{"compound": "bare Si(001)-2×1 in a supercell containing four dimers", "system": "neutral Sn atom on Si's site, 1.18 nm² cell", "method": "HSE06-D3(BJ)//r²SCAN+rVV10", "remark": "r2SCAN+rVV10 missed its lab check", "segregation energy from the ninth atomic layer to the sixth atomic layer (negative if favourable) [eV]": -0.02}
{"compound": "unpassivated, adsorbate-free Ge(001) surface, 2×1", "system": "neutral Si atom on Ge's site, 1.28 nm² cell", "method": "RPBE//r²SCAN+rVV10", "remark": "r2SCAN+rVV10 missed its lab check", "segregation energy from the ninth atomic layer to the sixth atomic layer (negative if favourable) [eV]": 0.00}
{"compound": "clean Ge(001)-2x1 with its in-plane lattice constant changed by −3.0%", "system": "neutral P atom on Ge's site, 1.20 nm² cell", "method": "HSE06-D3(BJ)//r²SCAN+rVV10", "remark": "r2SCAN+rVV10 missed its lab check", "segregation energy from the ninth atomic layer to the sixth atomic layer (negative if favourable) [eV]": -0.20}